amorphous Al2O3 with 7.2 OH/nm², MoCl5 adsorbed on a full inhibitor layer of bis(dimethylamino)dimethylsilane (bound by SiMe2(NMe2)2 + H* → SiC4H12N* + C2H7N; 1.8 per nm²), less one molecule per cell,, 10 Pa gas pressure, 1.11 nm² cell
functional: transition-state theory on r2SCAN+rVV10
remark: not checked against measurements; one patch of a glass that a learned potential made; the slab has a lower form; with estimated vibrations
log10 of the equilibrium fractional coverage by the intact molecule, ignoring reactions (400 °C): -1.0

amorphous HfO2 with 6.7 OH per nm², tris(dimethylamino)(methyl)silane adsorbed, 1.19 nm² cell, gas at 10 Pa
functional: transition-state theory on r2SCAN+rVV10
remark: not checked against measurements; one patch of a glass that a learned potential made
log10 of the equilibrium fractional coverage by the intact molecule, ignoring reactions (250 °C): -4.5

bare Ru(0001), tricarbonyl(trimethylenemethane)ruthenium adsorbed on a full inhibitor layer of 1,3-dimethylimidazol-2-ylidene (bound by IMe → C5H7N2* + ½ H2; 3.8 per nm²), less one molecule per cell,, 1.57 nm² cell, gas at 10 Pa
functional: transition-state theory on optB88-vdW//r2SCAN+rVV10
remark: not checked against measurements; the adsorbed precursor has a lower state, perhaps behind a barrier; with estimated vibrations
log10 of the equilibrium fractional coverage by the intact molecule, ignoring reactions (250 °C): -5.1

a-Si3N4 slab terminated by NH2 (4.3 nm⁻²) and NH (4.3 nm⁻²), bis(tert-butylimido)bis(dimethylamido)molybdenum adsorbed on a full inhibitor layer of acetylacetone (enol) (bound by Hacac + NH2* → C5H7O2* + NH3; 3.4 per nm²), 10 Pa gas pressure, 1.16 nm² cell
functional: transition-state theory on ωB97M-V//r2SCAN+rVV10
remark: not checked against measurements; crowded by its periodic images; one patch of a glass that a learned potential made; the slab has a lower form; with estimated vibrations
log10 of the equilibrium fractional coverage by the intact molecule, ignoring reactions (250 °C): -7.3

dried amorphous SiO2, with strained, exposed Si and 1.4 free OH per nm², GeH4 adsorbed, 1.45 nm² cell, gas at 10 Pa
functional: transition-state theory on ωB97M-V//r2SCAN+rVV10
remark: not checked against measurements; one patch of a glass that a learned potential made; the slab has a lower form
log10 of the equilibrium fractional coverage by the intact molecule, ignoring reactions (250 °C): -7.4

bare (110) face of tungsten, tetraisopropoxohafnium adsorbed on a full inhibitor layer of (dimethylamino)trimethylsilane (bound by SiMe3(NMe2) → SiC5H14N* + ½ H2; 2.0 per nm²), 10 Pa gas pressure, 1.48 nm² cell
functional: transition-state theory on optB88-vdW//r2SCAN+rVV10
remark: not checked against measurements; with estimated vibrations
log10 of the equilibrium fractional coverage by the intact molecule, ignoring reactions (250 °C): -6.4

O-terminated TiN(111) with 1 ML O on the sites of the next N layer and H on 1/3 of the O atoms, MoCl5 adsorbed, 10 Pa gas pressure, 0.93 nm² cell
functional: transition-state theory on optB88-vdW//r2SCAN+rVV10
remark: not checked against measurements; includes a rearrangement of the surface
log10 of the equilibrium fractional coverage by the intact molecule, ignoring reactions (250 °C): 0.0